First-principles data

According to RPBE//r2SCAN+rVV10, the etch step (*O)3SiBr + HF(g) → (*O)3SiF + HBr(g) (HF replacing Br) on α-cristobalite SiO2(101) surface with 4.9 single silanols/nm² (1.63 nm² cell) (remark: r2SCAN+rVV10 missed its lab check on barriers) has an E(TS) − E(adsorbed reactants) of 1.58 eV, a transition-state energy relative to the separated reactants of 1.32 eV and a reverse barrier height measured from the adsorbed product state of 2.01 eV.